Computed values

* nitrogen-on-oxygen substitutional defect in amorphous indium-gallium-zinc oxide (In:Ga:Zn molar ratio of 5:1:3), O site with Zn–O = 2.10 Å and In–O = 2.10, 2.12, 2.33 Å before defect formation, EF = E_CBM, chemical potentials from ½N2 and ½O2: DD-PBE0 (remark: a learned potential made the glass; not checked against measurements, and a related check on crystals missed; one site in one model) formation energy in charge state +1 6.34 eV, formation energy in charge state -1 3.76 eV
* α-quartz SiO2 (space group P3221), substitutional Al impurity at the Si site (Al_Si), charge 0, spin 1/2, about C1 symmetry, nucleus: O with 1 Si at 1.60 Å and 1 Al at 1.71 Å, 2.67 Å from the atom with the most spin: DD-PBE0 on HSE06 geometries (remark: HSE06, which gave the structure, may spread the hole too far; the sign means little, as η is near 1) ¹⁷O CQ -3.80 MHz
* calcium-doped wurtzite ZnO (8.33% of cation sites), stress-free, Zn44Ca4O48 SQS supercell, one configuration: r2SCAN+rVV10 density (ρ) 5.455 g/cm3, effective polar optical phonon frequency in the plane normal to c 402 cm⁻¹, effective polar phonon frequency along c 368 cm⁻¹
* N impurity replacing O at the 180° DW on (010) in the polar o-phase (Pca2_1) of Hf0.5Zr0.5O2, with the tetragonal pattern reversed and the polar layers in register, which is locally Pbca, cations ordered in planes that alternate along c, at +1% biaxial strain across the polar axis, charge -1, defect at (0.25, 0.25, 0.25) of the non-polar parent's cell, 4-fold O site, one defect per 53 Å² of wall, wall moving with oxygen crossing the cation plane: PBEsol on r2SCAN+rVV10 geometries (remark: not checked against measurements; uncorrected for its images' field, which can attract the wall) migration barrier for the domain-wall step through the defect, easier direction 0.777 eV, migration barrier for the domain-wall step through the defect, harder direction 0.787 eV, overall activation energy for the domain wall to cross the defect, easier direction 0.833 eV, highest overall energy barrier for domain-wall motion past the defect in the harder direction 0.855 eV